First-principles data

r²SCAN+rVV10 run on Ta-Co-Al compound TaCo2Al5 in I4/mmm, (100) surface, 7.8 Å film finished: vacuum work function = 4.69 eV
AM05 run on Mg-Hf-Sn compound MgHfSn2 in R-3m, (10-10) surface, 8.6 Å film finished: vacuum work function = 3.52 eV